Simulation summary

At the transition-state theory on optB88-vdW//r2SCAN+rVV10 level, the reaction OctSH → C8H17S* + H* (by S-H scission, opening one of the surface's Si-O bonds; OctSH = 1-octanethiol) on non-crystalline SiO₂ with 4.1 surface OH groups per square nanometer (10 Pa gas pressure, 2.90 nm² cell) (remark: r2SCAN+rVV10 missed its lab check on sticking probabilities; a lower path may exist; one patch of a glass that a learned potential made; the slab has a lower form; with estimated vibrations) shows an Arrhenius activation energy of the reaction from the adsorbed state at 250 °C of 1.82 eV, a log10(k/s⁻¹) from the adsorbed state at 250 °C of -5.6, a log10 kr (reverse reaction, kr in s⁻¹) at 250 °C of 2.9 and a base-10 logarithm of the per-site forward rate in s⁻¹ at 250 °C, assuming no reverse reaction of -8.1.
At the transition-state theory on optB88-vdW//r2SCAN+rVV10 level, the reaction [CHO2]* + HfCl4 → Cl* + [CHO2]HfCl3* at a full inhibitor layer of HCOOH (bound by HCOOH → CHO2* + ½ H2; 7.6 per nm²), less one molecule per cell, on clean Ru(0001) surface (10 Pa gas pressure, 1.57 nm² cell) (remark: not checked against measurements; with estimated vibrations) shows an Arrhenius activation energy of the reaction from the adsorbed state at 250 °C of 0.33 eV, a log10(k/s⁻¹) from the adsorbed state at 250 °C of 9.9, a log10 kr (reverse reaction, kr in s⁻¹) at 250 °C of 12.7 and a base-10 logarithm of the per-site forward rate in s⁻¹ at 250 °C, assuming no reverse reaction of 4.1.
According to transition-state theory on rev-vdW-DF2//r2SCAN+rVV10, the reaction N-H* + MoCl5 → N-MoCl4* + HCl at a full inhibitor layer of 2,2,6,6-tetramethyl-3,5-heptanedione (enol) (bound by Hthd + NH2* → C11H19O2* + NH3; 1.7 per nm²) on amorphous Si3N4 with 4.3 NH2 and 4.3 NH per nm² (1.16 nm² cell, gas at 10 Pa) (remark: not checked against measurements; a higher saddle may lie on the way; from a constrained structure, not a true saddle; its edge-sharing tetrahedra may be unusually reactive; its electronic state is in doubt; one patch of a glass that a learned potential made; the slab has a lower form; with estimated vibrations) has an Arrhenius activation energy of the reaction from the adsorbed state at 400 °C of 1.82 eV and a log10(k/s⁻¹) from the adsorbed state at 400 °C of -3.1.
According to transition-state theory on rev-vdW-DF2//r2SCAN+rVV10, the reaction O-H* + Hf(NMe2)4 → O-Hf(NMe2)3* + HNMe2 (Hf(NMe2)4 = tetrakis(dimethylamido)hafnium) at a full inhibitor layer of 3-hexyne (bound by hexyne + H* → C6H11*; 2.5 per nm²), less one molecule per cell, on non-crystalline HfO₂ with 6.7 surface OH groups per square nanometer (10 Pa gas pressure, 1.19 nm² cell) (remark: not checked against measurements; one patch of a glass that a learned potential made; with estimated vibrations) has an Arrhenius activation energy of the reaction from the adsorbed state at 250 °C of 0.31 eV, a log10(k/s⁻¹) from the adsorbed state at 250 °C of 5.1, a log10 kr (reverse reaction, kr in s⁻¹) at 250 °C of 6.0 and a decadic logarithm of the reaction probability per incident molecule at 250 °C of -6.8.
According to transition-state theory on optB88-vdW//r2SCAN+rVV10, the reaction [C3H4F3S]* + MoO2Cl2 → Cl* + [C3H4F3S]MoO2Cl at a full inhibitor layer of CF3C2H4SH (bound by CF3C2H4SH + OH* → C3H4SF3* + H2O; 2.7 per nm²), less one molecule per cell, on non-crystalline Al₂O₃ with 7.2 surface OH groups per square nanometer (10 Pa gas pressure, 1.11 nm² cell) (remark: not checked against measurements; an unconfirmed saddle; one patch of a glass that a learned potential made; other bonds change too; the slab has a lower form; with estimated vibrations) has an Arrhenius activation energy of the reaction from the adsorbed state at 400 °C of 0.34 eV, a log10(k/s⁻¹) from the adsorbed state at 400 °C of 10.7 and a decadic logarithm of the reaction probability per incident molecule at 400 °C of 0.0.
At the transition-state theory on rev-vdW-DF2//r2SCAN+rVV10 level, the reaction C5H9O2* + H2O → tBuCOOH + OH* at a full inhibitor layer of pivalic acid (bound by tBuCOOH → C5H9O2* + ½ H2; 3.4 per nm²) on bare Cu(111) (1.48 nm² cell, gas at 10 Pa) (remark: r2SCAN+rVV10 missed its lab check on layers' densities and losses; a higher saddle may lie on the way) shows an Arrhenius activation energy of the reaction from the adsorbed state at 250 °C of 0.63 eV, a log10(k/s⁻¹) from the adsorbed state at 250 °C of 7.7 and a decadic logarithm of the reaction probability per incident molecule at 250 °C of -3.1.
According to transition-state theory on optB88-vdW//r2SCAN+rVV10, the reaction Si-H* + B2H6 → Si-B2H5* + H2 on Si(110):H with one Si–H bond per top-layer atom (10 Pa gas pressure, 1.25 nm² cell) (remark: r2SCAN+rVV10 missed its lab check on sticking probabilities; a lower path may exist) has an Arrhenius activation energy of the reaction from the adsorbed state at 250 °C of 1.72 eV, a log10(k/s⁻¹) from the adsorbed state at 250 °C of -5.0, a log10 kr (reverse reaction, kr in s⁻¹) at 250 °C of 8.3 and a decadic logarithm of the reaction probability per incident molecule at 250 °C of -17.7.
At the transition-state theory on rev-vdW-DF2//r2SCAN+rVV10 level, the reaction Ru(tmm)(CO)3 → C7H5O3Ru* + H* (by C-H scission; Ru(tmm)(CO)3 = tricarbonyl(trimethylenemethane)ruthenium) at a full inhibitor layer of trimethoxy(propyl)silane (bound by Si(nPr)(OMe)3 → SiC5H13O2* + CH2O* + ½ H2; 2.0 per nm²), less one molecule per cell, on clean W(110) surface (10 Pa gas pressure, 1.48 nm² cell) (remark: not checked against measurements; the reference layer relaxed to a lower form; with estimated vibrations) shows an Arrhenius activation energy of the reaction from the adsorbed state at 250 °C of 0.15 eV, a log10(k/s⁻¹) from the adsorbed state at 250 °C of 11.6, a log10 kr (reverse reaction, kr in s⁻¹) at 250 °C of 5.7 and a decadic logarithm of the reaction probability per incident molecule at 250 °C of 0.0.
According to transition-state theory on optB88-vdW//r2SCAN+rVV10, the reaction O-H* + MoCl5 → O-MoCl4* + HCl at a full inhibitor layer of ethanol (bound by EtOH + OH* → C2H5O* + H2O; 3.4 per nm²), less one molecule per cell, on amorphous MoO₃ with an OH density of 4.1 nm⁻², as a model of native Mo oxide (10 Pa gas pressure, 1.46 nm² cell) (remark: not checked against measurements; a structure isn't fully relaxed; from a constrained structure, not a true saddle; its electronic state is in doubt; one patch of a glass that a learned potential made; the top may be a constrained point on the way into the layer; with estimated vibrations) has an Arrhenius activation energy of the reaction from the adsorbed state at 400 °C of 0.52 eV, a log10(k/s⁻¹) from the adsorbed state at 400 °C of 10.0, a log10 kr (reverse reaction, kr in s⁻¹) at 400 °C of 13.1 and a decadic logarithm of the reaction probability per incident molecule at 400 °C of 0.0.
According to transition-state theory on optB88-vdW//r2SCAN+rVV10, the reaction Ru(PhEt)(Et-chd) → Ru(PhEt)* + Et-chd* (Ru(PhEt)(Et-chd) = (1-ethyl-1,4-cyclohexadiene)(ethylbenzene)ruthenium) at a full inhibitor layer of pyridine (bound by pyridine → C5H4N* + ½ H2; 4.5 per nm²), less one molecule per cell, on clean TiN(100) (10 Pa gas pressure, 1.78 nm² cell) (remark: not checked against measurements; from a constrained structure, not a true saddle; its electronic state is in doubt; with estimated vibrations) has an Arrhenius activation energy of the reaction from the adsorbed state at 250 °C of 4.31 eV and a log10(k/s⁻¹) from the adsorbed state at 250 °C of -27.6.
At the transition-state theory on rev-vdW-DF2//r2SCAN+rVV10 level, the reaction Mo(CO)6 → Mo(CO)5* + CO* at a full inhibitor layer of trimethoxy(propyl)silane (bound by Si(nPr)(OMe)3 → SiC5H13O2* + CH2O* + ½ H2; 2.0 per nm²) on clean Mo(110) surface (10 Pa gas pressure, 1.54 nm² cell) (remark: not checked against measurements; from a constrained structure, not a true saddle; other bonds change too; the inhibitors move aside, over an unknown barrier; the top may be a constrained point on the way into the layer; with estimated vibrations) shows an Arrhenius activation energy of the reaction from the adsorbed state at 250 °C of 1.05 eV, a log10(k/s⁻¹) from the adsorbed state at 250 °C of 2.0, a log10 kr (reverse reaction, kr in s⁻¹) at 250 °C of -12.5 and a decadic logarithm of the reaction probability per incident molecule at 250 °C of -11.0.
At the transition-state theory on optB88-vdW//r2SCAN+rVV10 level, the reaction O-H* + Ru(tmm)(CO)3 → O-Ru(CO)3(tmm·H)* (Ru(tmm)(CO)3 = tricarbonyl(trimethylenemethane)ruthenium) at a full inhibitor layer of aniline (bound by aniline + OH* → C6H6N* + H2O; 3.9 per nm²), less one molecule per cell, on non-crystalline Ta₂O₅ with 4.7 surface OH groups per square nanometer (10 Pa gas pressure, 1.27 nm² cell) (remark: not checked against measurements; one patch of a glass that a learned potential made; the slab has a lower form; with estimated vibrations) shows an Arrhenius activation energy of the reaction from the adsorbed state at 250 °C of 1.10 eV, a log10(k/s⁻¹) from the adsorbed state at 250 °C of 1.7, a log10 kr (reverse reaction, kr in s⁻¹) at 250 °C of 2.7 and a base-10 logarithm of the per-site forward rate in s⁻¹ at 250 °C, assuming no reverse reaction of -5.4.